## Al2Se3 (aluminum selenide) (I41md, No. 109)
r²SCAN results
mass per unit volume: 3.468 g/cc
average nearest-neighbor distance: 2.371 Å
lattice constant a: 7.094 Å
lattice constant c: 11.07 Å
average bond length from Al to its 4 closest atoms: 2.412 Å
expt.: Al2Se3 (α): density 3.91 g/cm³

## Sc6O (scandium oxide) (P-31m, No. 162), -4.5% uniaxial deformation along [0001]
PBEsol results
cell volume per atom: 19.6 Å3/atom